gaseous WCp2, name: bis(cyclopentadienyl)tungsten by binary-encounter-Bethe (BEB) theory on G0W0 levels//ωB97X-D3(BJ) (remark: not checked against measurements) -> total EI cross section (50 eV) 32.1 Å², total EI cross section (70 eV) 32.9 Å², total EI cross section (100 eV) 31.4 Å², total EI cross section (200 eV) 24.3 Å², total EI cross section (500 eV) 14.0 Å², total EI cross section (1000 eV) 8.42 Å²
diamond cubic Si (space group Fd-3m), defect pair of a Na interstitial defect and a substitutional Au impurity, charge +1, spin 1/2, about Cs symmetry, nucleus: Si with 3 Si at 2.33 to 2.36 Å and 1 Au at 2.42 Å, with the most spin, mean of 2 alike by DD-PBE0 on HSE06 geometries (remark: the ground state is unsure) -> local spin population from Voronoi analysis 0.158 electrons
CH3CHCHC(CH3)O adspecies on the Al termination of NiAl(100) by r2SCAN+rVV10//rev-vdW-DF2 (remark: the same calculation in rev-vdW-DF2 missed its lab check) -> adsorption energy (negative values indicate binding) -3.65 eV, formation energy (gas-phase references: CH4, H2O, H2) 2.43 eV
O interstitial near the amorphous HfO2/amorphous InGa3Zn2O8 interface, in a-HfO2, 0.1 Å from interface 2, nearest neighbours 1 In + 2 O (q = +2) and 2 Ga + 1 In + 1 Zn (q = -2) by HISS (remark: one site in one model; a metastable level in HSE06; the defect moves or rebonds away from this site; the same calculation in HSE06 missed its lab check) -> (-1/-2) charge transition level above the VBM of amorphous InGa3Zn2O8 2.01 eV
gaseous Hf(NMe2)3(O2CH), name: tris(dimethylamido)(formato)hafnium by binary-encounter-Bethe (BEB) theory on G0W0 levels//ωB97X-D3(BJ) (remark: not checked against measurements) -> total electron-impact ionization cross section at the peak 36.2 Å², electron energy at the peak of the ionisation cross section 76 eV
MoN (space group Pnma), Bi migration by the vacancy mechanism, on Mo's site, paired with a vacancy of Mo, axes b < c < a by r²SCAN (remark: not checked against measurements; the perfect host can distort, which makes this less sure; a structure wasn't relaxed in its final electronic state) -> solute–vacancy binding energy (positive = attractive) 1.49 eV
α-cristobalite SiO2(101) surface with 4.9 single silanol groups per nm², band of the O-H stretch of hydrogen-bonded OH bonded to Si (the lower in wavenumber of 2 such; one mode per cell) at the reacting site after the step Sn-O-H* + HfCl4 → Sn-O-HfCl3* + HCl (earlier: SnCl4 binds at O-H and loses Cl as HCl, then H2O replaces the grafted group's Cl with OH, releasing HCl (three times)), 1.6 nm² per periodic cell by rev-vdW-DF2 (remark: such values missed their lab check in r2SCAN+rVV10; the product may have lower forms) -> harmonic normal-mode frequency 3450 cm⁻¹
F/NH-terminated β-Si3N4(0001) (6.0 F/nm², 6.0 NH/nm²), etch step (*N)2SiF2 + H2O(g) → (*N)SiF2(OH) + *NH (H2O breaking the Si-N back bond; once the site has reacted with 1 HF; the site also has a dative bond to *NH2), A_cell = 1.50 nm² by r2SCAN+rVV10 -> Si-O distance at the transition state (a bond that the reaction forms) 1.83 Å, N-H distance at the transition state (a bond that the reaction forms) 1.55 Å, oxygen–hydrogen separation in the transition state for the bond that breaks 1.07 Å, silicon–nitrogen separation in the transition state for the bond that breaks 2.53 Å, lower limit of the transition-state imaginary vibrational frequency 299 cm⁻¹